Simulation summary

[LAK on r2SCAN geometries] SiC (polytype 3C, space group F-43m, dopant Te, Si-site dopant occupancy 6.25%, concentration 3.0×10²¹ cm⁻³), periodic dopants in the neutral charge state, lattice vectors of the r2SCAN-relaxed undoped host, spin-orbit effects omitted (remark: the same calculation in HSE06 missed its lab check): electron conductivity effective mass = 0.487 m0, ω_p (unscreened) = 4.14 eV